Calculated properties

With r2SCAN+rVV10, we obtain for polar orthorhombic (Pca21) ZrO2 with Sn on 3.12% of the cation sites (stress-free, one quasi-random Zr31SnO64 cell, uniform polarization reversal with the polar and spacer layers swapping roles) (remark: this method missed its lab check; another path to the same state is lower; real films switch at far lower fields) an intrinsic coercive field from max. dE/dP along the path, forward switching of 15.4 MV/cm and an Ec,int from the path's maximum slope, backward direction of 15.3 MV/cm.
With PBEsol, we obtain for zinc- and zirconium-codoped wurtzite GaN, with 16.7% and 16.7% of cation sites occupied, respectively (σ = 0, Ga32Zn8Zr8N48 SQS (one configuration), homogeneous P reversal, wurtzite → h-BN-like → inverted wurtzite) (remark: the same calculation in r2SCAN+rVV10 missed its lab check; real films switch at far lower fields) an intrinsic coercive field from max. dE/dP along the path, forward switching of 22.3 MV/cm and an Ec,int from the path's maximum slope, backward direction of 23.3 MV/cm.
With PBEsol, we obtain for HfO2:Ca (Pca2₁, 3.12% cation-site substitution, 1.56% of O sites vacant for charge balance) (biaxially strained (-1%) (001) film, single Hf31CaO63 SQS, coherent polarization reversal through the tetragonal structure) (remark: the same calculation in r2SCAN+rVV10 missed its lab check; real films switch at far lower fields) an intrinsic coercive field from max. dE/dP along the path, forward switching of 14.0 MV/cm and an Ec,int from the path's maximum slope, backward direction of 12.2 MV/cm.
With PBEsol, we obtain for Si-doped polar orthorhombic HfO2 (Pca2₁) with Si on 6.25% of cation sites (biaxially strained (-2%) (001) film, single Hf30Si2O64 SQS, coherent polarization reversal through the tetragonal structure) (remark: the same calculation in r2SCAN+rVV10 missed its lab check; the tetragonal structure is distorted; real films switch at far lower fields) an intrinsic coercive field from max. dE/dP along the path, forward switching of 16.4 MV/cm and an Ec,int from the path's maximum slope, backward direction of 14.4 MV/cm.
Calculations on Ce-doped polar orthorhombic Hf0.5Zr0.5O2 (Pca2₁) with Ce on 9.38% of cation sites (zero stress, single Zr15Hf14Ce3O64 SQS cell, homogeneous polarization switching with polar and spacer layers interchanged) with r²SCAN (remark: the same calculation in r2SCAN+rVV10 missed its lab check; another path to the same state is lower; real films switch at far lower fields) yield an intrinsic coercive field from max. dE/dP along the path, forward switching of 11.4 MV/cm and an Ec,int from the path's maximum slope, backward direction of 11.4 MV/cm.
Calculations on wurtzite ZnO with Mg on 75% of the cation sites (stress-free, one quasi-random Mg36Zn12O48 cell, uniform polarization reversal through the layered hexagonal structure) with LDA (remark: the same calculation in r2SCAN+rVV10 missed its lab check; real films switch at far lower fields) yield an intrinsic coercive field from max. dE/dP along the path, forward switching of 13.3 MV/cm and an Ec,int from the path's maximum slope, backward direction of 13.4 MV/cm.
With r2SCAN+rVV10, we obtain for wurtzite-type AlN with erbium substituted on 4.17% of the cation sites (σ = 0, Al46Er2N48 SQS (one configuration), homogeneous P reversal, wurtzite → h-BN-like → inverted wurtzite) (remark: this method missed its lab check; real films switch at far lower fields) an intrinsic coercive field from max. dE/dP along the path, forward switching of 30.4 MV/cm and an Ec,int from the path's maximum slope, backward direction of 30.4 MV/cm.
With PBEsol, we obtain for Ce-doped polar orthorhombic ZrO2 (Pca2₁) with Ce on 6.25% of cation sites (film orientation (111), biaxial strain 0%, one Zr30Ce2O64 SQS, switching path: uniform, via Pbcm, oxygen through the cation planes) (remark: the same calculation in r2SCAN+rVV10 missed its lab check; real films switch at far lower fields) an intrinsic coercive field from max. dE/dP along the path, forward switching of 14.1 MV/cm and an Ec,int from the path's maximum slope, backward direction of 14.1 MV/cm.
Calculations on polar orthorhombic ZrO2 (space group Pca2_1) with 3.12% of the cations replaced by Ta and 1.56% of the anions replaced by N (zero pressure, single Zr31TaO63N SQS realization, uniform (no nucleation or domain walls) switching via Pbcm with through-plane O displacement past the cations) with r2SCAN+rVV10 (remark: this method missed its lab check; real films switch at far lower fields) yield an intrinsic coercive field from max. dE/dP along the path, forward switching of 13.9 MV/cm and an Ec,int from the path's maximum slope, backward direction of 13.6 MV/cm.
With r2SCAN+rVV10, we obtain for HfO2:Sr (Pca2₁, 3.12% cation-site substitution, 1.56% of O sites vacant for charge balance) (biaxially strained (-3%) (111) film, single Hf31SrO63 SQS, coherent polarization reversal through the tetragonal structure) (remark: this method missed its lab check; the tetragonal structure is no minimum here, so the path may pass by others; real films switch at far lower fields) an intrinsic coercive field from max. dE/dP along the path, forward switching of 20.1 MV/cm and an Ec,int from the path's maximum slope, backward direction of 16.2 MV/cm.
Calculations on ZrO2:(Ca,Ta) in the polar Pca2₁ phase, on 3.12% and 6.25% of cation sites respectively (zero pressure, single Zr29Ta2CaO64 SQS realization, uniform (no nucleation or domain walls) switching via Pbcm with through-plane O displacement past the cations) with r2SCAN+rVV10 (remark: this method missed its lab check; real films switch at far lower fields) yield an intrinsic coercive field from max. dE/dP along the path, forward switching of 14.3 MV/cm and an Ec,int from the path's maximum slope, backward direction of 14.4 MV/cm.
Calculations on polar orthorhombic (Pca21) ZrO2 with Mg on 3.12% of the cation sites and compensating vacancies on 1.56% of the O sites ((111) film at 0% biaxial strain, one quasi-random Zr31MgO63 cell, uniform polarization reversal through the tetragonal structure) with r²SCAN (remark: the same calculation in r2SCAN+rVV10 missed its lab check; real films switch at far lower fields) yield an intrinsic coercive field from max. dE/dP along the path, forward switching of 8.9 MV/cm and an Ec,int from the path's maximum slope, backward direction of 7.0 MV/cm.